First-principles data

glassy InGaZnO4, O atom (bonded to 2 In and 1 Ga; to 1 In, 1 Ga and 1 Zn without the defect; 2.58 Å from the defect) at interstitial H (charge -1; as H on metal; nearest metals In at 1.9 Å, Ga at 2.0 Å, Zn at 2.6 Å, Ga at 3.1 Å and Zn at 3.4 Å)
functional: r²SCAN
remark: not checked against measurements; a learned potential made the glass; usually not the lowest form at this charge; without the cell's charged background, about 0.2 eV higher per unit of positive charge; with the core hole its sign may differ
initial-state chemical shift of the O 1s binding energy from its mean in the defect-free film: -0.25 eV
defect-induced initial-state shift in the O 1s binding energy of the same atom: -0.43 eV